Cs2Tb6N2Te7 [C2/m] was studied in r2SCAN+rVV10, where its shear modulus equals 18 GPa and its Young's modulus equals 46 GPa.
Within r2SCAN, ReGe2 [C2/m] is found to have a volume of 16 Å³/atom.
Within r2SCAN, AgGaGeO4 [R3c] is found to have a largest coupling of a longitudinal thickness vibration of 6.4 %, a largest longitudinal piezoelectric strain coefficient of 8.3 pC/N, a largest longitudinal piezoelectric stress coefficient of 0.55 C/m², a largest transverse coefficient e31,f of a clamped film of 0.35 C/m², a largest longitudinal piezoelectric voltage coefficient of 164.4 mV m/N and a largest harvesting figure e31,f²/ε of 2.9 GPa.
Within r2SCAN, Au3Pt2Y [Imm2] is found to have a magnetic moment of 0.0 μB/atom.
AcSiSe3 [P2_1/c] was studied in Boltzmann equation in r2SCAN, where its share of the lattice thermal conductivity that is tunnelling between modes at 300 K by the Boltzmann equation in r2SCAN equals 8.67 %, its ratio of the best direction's lattice thermal conductivity to the worst's at 300 K by the Boltzmann equation in r2SCAN equals 1.31, its lattice thermal conductivity in r2SCAN at 300 K in the worst direction equals 1.12 W/(m K), its mean width of the phonons, as a share of their frequency, at 300 K by the Boltzmann equation in r2SCAN equals 1.73 % and its mean lattice thermal conductivity at 300 K by the Boltzmann equation in r2SCAN equals 1.35 W/(m K).
In3AgMg6 [P2_1/m] was studied in r2SCAN+rVV10, where its ratio of the second-greatest to the greatest of the three principal plasma energies equals 0.89, its share of sunlight that a flat surface absorbs equals 15 %, its transmittance of daylight through a film 10 nm thick equals 17 %, its plasmonic quality −ε1/ε2 at 633 nm equals 1.52, its reflectance at 633 nm equals 84 % and its contrast of the reflectance between polarisations at 633 nm equals 7 points.
Within r2SCAN+U, Ti2MnZnO6 [R3] is found to have a bulk modulus of 184 GPa.
Within derived from displacements and Berry phases for the dielectric response (r2SCAN+U), Fe2O2(TeO3) [P21/c] is found to have a mean frequency of the polar vibrations of 200 cm⁻¹.
Within r2SCAN, Ni3FeMo6N2 [P2_1] is found to have a magnetic moment of 0.2 μB/atom.
GaAl7O12 [R-3] was studied in Boltzmann equation in r2SCAN, where its ratio of the best direction's lattice thermal conductivity to the worst's at 300 K by the Boltzmann equation in r2SCAN equals 1.11, its lattice thermal conductivity in its worst direction at 300 K by the Boltzmann equation in r2SCAN equals 18.55 W/(m K), its mean width of the phonons, as a share of their frequency, at 300 K by the Boltzmann equation in r2SCAN equals 0.88 % and its mean lattice thermal conductivity in r2SCAN at 300 K equals 19.2 W/(m K).
In5CuTe8(111) [C2] was studied in r2SCAN+rVV10, where its surface energy equals 0.5 J/m2.
Na3Mn2SbO6 [C2/m] was studied in r2SCAN+U, where its magnetic moment equals 0.0 μB/atom.
Within anisotropic Eliashberg theory in r2SCAN, Ga3Co [P4_2/mnm] is found to have a superconducting temperature by anisotropic Eliashberg theory in r2SCAN, with any correction for spin-orbit coupling of 0.6 K.
Ti3Sr2O8 [Cmmm] was studied in r2SCANh, where its calculated band gap equals 2.8 eV.
In the lab, Pb2Pd3Te2 (Pmmn) shows a density of 10.18 g/cm³ (pašavaite, calculated from X-ray cell). pašavaite (Pb2Pd3Te2) was studied in r2SCAN+rVV10, where its density equals 9.93 g/cm³, its energy above competing phases equals 7 meV/atom, its cohesive energy equals 3.91 eV/atom and its states at Fermi level equals 0.23 per eV per atom.
Within Boltzmann equation in r2SCAN, CaB4O7 [Pmn21] is found to have a share of the lattice thermal conductivity that is tunnelling between modes at 300 K by the Boltzmann equation in r2SCAN of 5.68 %, a ratio of the best direction's lattice thermal conductivity to the worst's at 300 K by the Boltzmann equation in r2SCAN of 1.76, a lattice thermal conductivity in its worst direction at 300 K by the Boltzmann equation in r2SCAN of 5.94 W/(m K), a mean width of the phonons, as a share of their frequency, at 300 K by the Boltzmann equation in r2SCAN of 1.04 % and a mean lattice thermal conductivity in r2SCAN at 300 K of 8.88 W/(m K).
Within r2SCAN, Bi3Sr7O2 [I4/mmm] is found to have a shear modulus of 20 GPa and a Young's modulus of 51 GPa.
Experiment gives NiV3 (Pm-3n) a band gap of 0 eV (A15, a metal, no gap). Within r2SCAN, NiV3 [Pm-3n] is found to have a calculated band gap of 0.0 eV.
Within r2SCAN, Ga3Cu2Y3 [Cmcm] is found to have a shear modulus of 49 GPa and a Young's modulus of 123 GPa.
Within Boltzmann equation in the hybrid HSE06, Lu2Hf2O7 [C2/m] (temperature: 300) is found to have a mean lattice thermal conductivity at 300 K by the Boltzmann equation in HSE06 of 5.51 W/(m K), a lattice thermal conductivity in its worst direction at 300 K by the Boltzmann equation in HSE06 of 5.33 W/(m K), a ratio of the best direction's lattice thermal conductivity to the worst's at 300 K by the Boltzmann equation in HSE06 of 1.09, a mean width of the phonons, as a share of their frequency, at 300 K by the Boltzmann equation in HSE06 of 3.08 % and a share of the lattice thermal conductivity that is tunnelling between modes at 300 K by the Boltzmann equation in HSE06 of 5.64 %.
Within r2SCAN, Mo3V [Fm-3m] is found to have a magnetic moment of 0.0 μB/atom.
ZnMoN2 [P63mc] was studied in r2SCAN, where its shear modulus equals 125 GPa and its Young's modulus equals 323 GPa.
Within r2SCANh, InCu2BSe4 [I-4] (remark: without LO-TO splitting) is found to have a highest zone-center phonon of 538 cm-1.
Within r2SCAN, Cu3As [Pm-3m] is found to have a bulk modulus of 139 GPa.